DFT results

According to r2SCAN+rVV10, the tetragonal polymorph of ZrO2 (P42/nmc) (coherent with the (011) plane of the polar phase at +1% biaxial strain, in its own most stable orientation) has a mean Bader charge of Zr of 2.69 e and a mean Bader charge of O of -1.35 e. According to r2SCAN+rVV10, P21/c-phase ZrO2 with an uncompensated oxygen-vacancy concentration of 1.56% of oxygen sites (clamping: polar-phase (001) plane at 0% biaxial strain, orientation: lowest in energy for this phase, cell: Zr32O63) has a mean Bader charge of Zr of 2.64 e and a mean Bader charge of O of -1.34 e. At the r2SCAN+rVV10 level, N-doped m-ZrO2 (P21/c), 6.25% of anion sites substituted, with 3.12% compensating O vacancies (Zr32O58N4 periodic cell, no epitaxial constraint, relaxed lattice) shows a mean Bader charge of Zr of 2.65 e, a mean Bader charge of O of -1.34 e and a mean Bader charge of N of -1.71 e. According to r2SCAN+rVV10, non-polar orthorhombic (Pbcn) HfO2 with Zr on 25% of the cation sites, with the dopants filling adjacent cation planes in turn, normal to the polar phase's c axis (Hf24Zr8O64 periodic cell, no epitaxial constraint, relaxed lattice) has a mean Bader charge of Zr of 2.71 e, a mean Bader charge of Hf of 2.74 e and a mean Bader charge of O of -1.37 e. According to r2SCAN+rVV10, non-polar orthorhombic (Pbcn) HfO2 with Zr on 75% of the cation sites, with the dopants filling adjacent cation planes in turn, normal to the polar phase's a axis (Zr24Hf8O64 periodic cell, no epitaxial constraint, relaxed lattice) has a mean Bader charge of Zr of 2.70 e, a mean Bader charge of Hf of 2.74 e and a mean Bader charge of O of -1.36 e.